First-principles data

Compound, Symmetry, System, Theory, Result
Li5Sn2Bi, I4/mmm, -, r²SCAN+rVV10, ΔE_f -0.44 eV per atom
GaNi3Li, "Pnma, orthorhombic", -, DFT-r2SCAN, elongation of the equilibrium crystal shape 1.07; flatness of the equilibrium crystal shape 1.04; ⟨γ⟩_Wulff 1.57 J m⁻²; E_f of a 5 nm nanoparticle -0.051 eV per atom; Wulff shape sphericity Ψ 0.96
Cd4ZnS5, R3m, "gap: HSE06, wavelength: 589, thickness: 500", DFT-r2SCAN, calculated Kane parameter E_p for the transition across the lowest direct bandgap 5.13 eV
Cs2NiO2, I4/mmm, (211) surface, r²SCAN+U, surface energy σ 0.22 J m⁻²
Ga2Pt3K (10-10), "P6/mmm, hexagonal", -, DFT-r2SCAN, surface energy σ 1.14 J m⁻²
AuFe7, "Im-3m, cubic", -, DFT-r2SCAN, ΔE_f 0.08 eV per atom
ErSeI, Pmmn, -, "the RPA on parting layers (on PBEsol's orbitals, with r²SCAN+D4's spacing and relaxation)", RPA exfoliation energy 9.5 meV/Å^2
Cu3La, "Cmcm, orthorhombic", -, DFT-r2SCAN, average volume per atom 17.7 Å^3/atom
Cd2MgSe3, "Imm2, orthorhombic", -, DFT-r2SCAN, ρ 4.81 g/cc; energy relative to competing phases 3 meV per atom; atomization energy per atom 2.90 eV per atom
VO2(B), -, -, r²SCAN+U, shear modulus G 63 GPa; Young's modulus (Y) 169 GPa
ScF3, "P6/mmm, hexagonal", -, DFT-r2SCAN, calculated minimum direct band gap 7.34 eV
Cs2HfO3, Cmcm, -, DFT-r2SCAN, shear modulus G 21 GPa; Young's modulus (Y) 55 GPa